formula; method; remark; glass-limit thermal conductivity at room temperature from Cahill's formula [W/m-K]; glass-limit thermal conductivity from Cahill's formula for T ≫ Θ_D [W/m-K]; longitudinal acoustic velocity [km/s]; S-wave velocity [km/s]
Ge17Sb30Te34Se19 glass (at.%); r2SCAN+rVV10; "a learned potential made the glass; its conductivities tend to be high"; 0.26; 0.27; 2.33; 1.26
B29C65N6 glass (at.%, 2.743 g/cm3); r2SCAN+rVV10; a learned potential made the glass; 1.9; 4.5; 13.7; 7.99
(SiO2)0.773(Y2O3)0.227 glass; r2SCAN+rVV10; a learned potential made the glass; 0.97; 1.1; 5.33; 2.96
Sb37S63 glass (at.%); r2SCAN+rVV10; "a learned potential made the glass; its conductivities tend to be high"; 0.34; 0.34; 2.67; 1.44
amorphous Ge18Se50Te32; r2SCAN+rVV10; "a learned potential made the glass; its conductivities tend to be high"; 0.24; 0.24; 2.14; 1.16
amorphous Hf52Y48 oxide; r2SCAN+rVV10; a learned potential made the glass; 0.91; 1.0; 5.01; 2.59
Sb28Te10Se62 glass (at.%); r2SCAN+rVV10; "a learned potential made the glass; its conductivities tend to be high"; 0.25; 0.26; 2.20; 1.17
(TiO2)0.895(Bi2O3)0.053(WO3)0.053 glass; r2SCAN+rVV10; a learned potential made the glass; 1.1; 1.2; 5.55; 3.02
amorphous Ge30Se48Te22; r2SCAN+rVV10; "a learned potential made the glass; its conductivities tend to be high"; 0.25; 0.26; 2.17; 1.23
amorphous C62B38 at 3.042 g/cm³; r2SCAN+rVV10; "a learned potential made the glass; the glass is under strong stress"; 1.9; 5.3; 14.8; 8.71
(ZnO)0.597(MgO)0.298(Al2O3)0.105 glass; r2SCAN+rVV10; a learned potential made the glass; 1.1; 1.3; 5.84; 2.99
Hf0.6Y0.22Al0.18O1.309N0.327 glass; r2SCAN+rVV10; a learned potential made the glass; 0.94; 1.1; 5.09; 2.68
B42Si30N21H7 glass (2.657 g/cm3); r2SCAN+rVV10; a learned potential made the glass; 1.7; 2.6; 10.1; 5.81
amorphous As44Sb17Si9Se30; r2SCAN+rVV10; "a learned potential made the glass; its conductivities tend to be high"; 0.33; 0.33; 2.64; 1.43
(Al2O3)0.434(TiO2)0.45(Sc2O3)0.116 glass; r2SCAN+rVV10; a learned potential made the glass; 1.3; 1.7; 7.33; 3.94
(ZrO2)0.698(TiO2)0.26(Ta2O5)0.042 glass; r2SCAN+rVV10; a learned potential made the glass; 1.1; 1.3; 5.95; 3.04
(Ta2O5)0.333(SiO2)0.573(TiO2)0.093 glass; r2SCAN+rVV10; a learned potential made the glass; 0.82; 0.88; 4.24; 2.51
In11Sn7Te30Se52 glass (at.%); r2SCAN+rVV10; "a learned potential made the glass; its conductivities tend to be high"; 0.27; 0.28; 2.36; 1.29
(Ta2O5)0.462(BaO)0.308(La2O3)0.077(SiO2)0.154 glass; r2SCAN+rVV10; a learned potential made the glass; 0.69; 0.74; 3.91; 2.05
(SnO2)0.693(Ga2O3)0.163(In2O3)0.144 glass; r2SCAN+rVV10; a learned potential made the glass; 0.97; 1.1; 5.34; 2.68
C61H39 glass (1.654 g/cm3); r2SCAN+rVV10; a learned potential made the glass; 1.7; 2.4; 8.16; 4.48
(Bi2O3)0.408(PbO)0.592 glass; r2SCAN+rVV10; a learned potential made the glass; 0.34; 0.35; 2.16; 1.19
(Bi2O3)0.627(Al2O3)0.191(SiO2)0.182 glass; r2SCAN+rVV10; a learned potential made the glass; 0.57; 0.60; 3.24; 1.76
B60N27H8Si5 glass (2.475 g/cm3); r2SCAN+rVV10; a learned potential made the glass; 1.9; 3.5; 11.6; 6.78